Simulation summary

At the DFT (PBEsol) level, Ge in I4_1/amd (under +1% of biaxial strain in the (001) plane) shows a lattice constant a of 4.062 Å and a lattice constant c of 5.641 Å. At the DFT (PBEsol) level, Li4CaN2 (lithium calcium nitride) in I4_1/amd shows a lattice constant a of 3.738 Å, a lattice constant c of 25.31 Å, a density of 1.800 g/cm³, a mean distance to the nearest neighbour of 2.017 Å and a shortest distance between two atoms of 1.870 Å.